First-principles data

| crystal | symmetry | theory | ΔE_f [eV per atom] | measured |
|---|---|---|---|---|
| BaNaSbO₃ | P6₃ | DFT (PBE) | -1.86 | - |
| TiCl3 | C2/m | DFT (PBE) | -1.65 | TiCl3 (phase not stated): formation enthalpy -722.1 kJ/mol, or -1.871 eV/atom (298 K) |
| VCrLa₂O₆ | P2₁/c | r2SCAN meta-GGA | -3.23 | - |
| CrMnOCl₅ | P1 | r2SCAN+rVV10 | -1.46 | - |
| NaMn2SbO6 | C2/m | r2SCAN meta-GGA | -1.84 | - |
| K2Mn5Sb4 | P-4m2 | r2SCAN meta-GGA | -0.36 | - |
| PtLaSi | P6₃/mmc | r2SCAN meta-GGA | -1.22 | - |
| CdTlIBr₂ | I4/mcm | r2SCAN+rVV10 | -0.88 | - |